Computed values

SnSi4 (I-4m2) | HISS | V/N: 22 Å³ per atom
trigonal Hf$_{2}$SnSe$_{6}$ (P$\bar{3}$m1), ε$_{biax}$ = +0.5% in the (0001) plane | rVV10 | V/N: 26 Å³ per atom
CoNi2In2 (P3m1) | RPA@PBEsol (remark: doubtful: it includes the strain energy of another functional's geometry) | heat of formation: 0.1 eV per atom
HfPtPd2 (I4/mmm) | r2SCAN | phonon-limited in-plane resistivity ρ$_{ab}$ at 300 K: 13.43 μΩ cm | phonon-limited electrical resistivity ρ$_{c}$ at 300 K: 8.043 μΩ cm | electron-phonon coupling strength λ: 0.179 | average distance an electron travels between collisions at 300 K: 16.22 nm
In4GaAs4Sb (R3m) | r²SCAN+D4 (remark: doubtful: it includes the strain energy of another functional's geometry) | heat of formation: -0.3 eV per atom
NiAuTe (F-43m) | r²SCAN+rVV10 | D(E) averaged from about 0.2 eV below to about 0.2 eV above E$_{F}$: 0.490 states/eV per atom | average Fermi velocity: 6.513 10⁵ m/s
Zr2TiAu (P4/mmm), +1.6% biaxial strain in the (100) plane | r2SCAN (remark: without LO-TO splitting) | highest phonon wavenumber at q = 0 (without LO–TO splitting): 228 cm^-1
In2AlP2As (I-4m2), on the lattice of Ga2AlP2As | r2SCAN | nearest-neighbor distance averaged over all atoms: 2.364 Å | average In-site bond length (4 nearest neighbors): 2.455 Å
tetragonal MgIn$_{2}$GeN$_{4}$ (I$\bar{4}$2m) | HSE06 (remark: without LO-TO splitting) | highest phonon wavenumber at q = 0 (without LO–TO splitting): 713 cm^-1
orthorhombic SnCdSe$_{2}$ (Pmmn) | rVV10 | R(589 nm): 50.61 % | n(589 nm): 4.109 | n(193 nm): 1.254 | imaginary part of the refractive index at 193 nm: 1.665
cubic Li$_{3}$N (Pm$\bar{3}$m), under uniaxial strain of +2% in the [001] direction, other dimensions fixed | DD-r²SCANH | calculated bandgap energy: 2.2 eV; vs expt.: unstrained Li3N (P6/mmm): band gap = 2.2 eV (300 K)
orthorhombic YNi$_{2}$GeSb (Fmm2) | HSE06 | V/N: 18 Å³ per atom